HSE06-D3//r2SCAN+rVV10 run on InMe3 adsorbed on amorphous SiO2 with 4.1 Si-CH3 per nm², molecularly adsorbed at 0.69 per nm² (remark: not checked against measurements; one small patch, and a learned potential made the glass; at best metastable, as a reacted form is lower in r2SCAN+rVV10) finished: ΔE_ads (negative means binding) = -0.75 eV